Simulation summary

At the WC level, the (100) surface of MgZn2Te3 (Imm2) (4.4 Å film) shows a CBM depth below vacuum of 2.82 eV.